Q: What does LDA (CP2K, on a learned potential's structure, grid ry: 600, mesh ang: 28, transmission mesh ang: 130) give for a 2-fold supercell of the Cu Σ13(320) CSL boundary with two vacancies (one on the spacious site, one on the crowded site)?
A: The specific resistance is 0.12 fΩ m².

Task: estimate the LDA (CP2K, on a learned potential's structure, mesh ang: 28, transmission mesh ang: 130) result for a Σ17(410) grain boundary in Cu with substitutional C at the tight site.
Answer: specific resistance 0.498 fΩ m²

Task: estimate the r2SCAN (our DFT code, on a learned potential's structure) result for the S-decorated Σ11(113) boundary in Mo (interstitial position 2).
Answer: specific resistance 1.037 fΩ m²

Task: estimate the LDA (CP2K, unrelaxed, basis: double-ζ polarised, mesh ang: 28, reach ang: 12, transmission mesh ang: 220) result for a Σ19 grain boundary in molybdenum with boundary plane (116).
Answer: specific resistance 0.851 fΩ m²

Q: What does r2SCAN (CP2K, on a learned potential's structure, mesh ang: 28, transmission mesh ang: 130) give for a Σ19(331) Cu grain boundary with O at interstitial sites 1 and 2?
A: The specific resistance is 0.659 fΩ m².

Task: estimate the LDA (CP2K, on a learned potential's structure, grid ry: 600, mesh ang: 28, transmission mesh ang: 130) result for the Ru grain boundary on (10-11) with interstitial hole 1 occupied by C.
Answer: specific resistance 0.637 fΩ m²

Task: estimate the LDA (CP2K, unrelaxed, basis: double-ζ polarised, mesh ang: 28, transmission mesh ang: 130) result for a (10-12) grain boundary in Ru.
Answer: specific resistance 0.554 fΩ m²

Task: estimate the r2SCAN (CP2K, on a learned potential's structure) result for a Σ3(111) Mo bicrystal with O inserted at grain-boundary interstitial site 3 (2× supercell).
Answer: specific resistance 0.938 fΩ m²